{"formula": "WNi₂Zn₃", "sg": "P4/mmm", "xc": "DFT (r2SCAN)", "V/N [Å^3/atom]": 13}
{"formula": "Na₂H₂Te", "sg": "C2/c", "xc": "DFT (PBEsol)", "Hill shear modulus [GPa]": 9.10, "isotropic Young's modulus in the Voigt–Reuss–Hill (VRH) scheme [GPa]": 23.76, "VRH Poisson's ratio": 0.305, "longitudinal wave speed c_L in a polycrystal [km s⁻¹]": 3.297, "aggregate shear-wave velocity V_S [km s⁻¹]": 1.747}
{"formula": "Mg₃BeN₂O", "sg": "P4/mmm", "xc": "hybrid DFT (HSE06)", "electron band mass [m_e]": 0.28}
{"formula": "Pt₂Au₃", "sg": "R-3m", "case": "P = 2 GPa", "xc": "rMS-RPBEl", "V/N [Å^3/atom]": 16}